Simulation summary

Crystal	Space group	Case	Theory	Remark	Highest zone-center phonon frequency [cm-1]
matlockite-type SrFBr	P4/nmm	-3% uniaxial strain along [110]	GGA-PBE	without LO-TO splitting	286
SnIn$_{3}$	No. 65	+1.5% biaxial strain in (010), no Poisson relaxation	GGA-PBE	without LO-TO splitting	99